{"formula": "aluminum nitride", "case": "Li_Al-Ti_Al, charge 0, spin 1/2, about Cs symmetry, nucleus: N with 3 Al at 1.82 to 1.84 Å and 1 Li at 1.94 Å, 3.33 Å from the atom with the most spin, mean of 2 alike", "xc": "PBEsol on HSE06 geometries", "remark": "the sign means little, as η is near 1", "¹⁴N nuclear quadrupole coupling constant [MHz]": -0.37}